Calculated properties

Task: estimate the rev-vdW-DF2 result for the decomposition of the OH adsorbate to H and O adatoms on ruthenium (10-11).
Answer: d(O–H) at the transition state for the bond being cleaved 1.35 Å, modulus of the imaginary harmonic frequency of the transition structure on a rigid slab 1349 cm^-1, net atomic Bader charges summed over the adsorbate in the transition state -0.70 e and ZPE correction to Ea,fwd -0.18 eV

Task: estimate the rev-vdW-DF2 result for the surface step HCOOH* + F* → HCOO* + HF* on the (110) face of molybdenum.
Answer: d(O–H) at the transition state for the bond being cleaved 1.21 Å, forming H-F bond distance at the TS 1.17 Å, modulus of the imaginary harmonic frequency of the transition structure on a rigid slab 403 cm^-1, net atomic Bader charges summed over the adsorbate in the transition state -1.64 e and ZPE correction to Ea,fwd -0.12 eV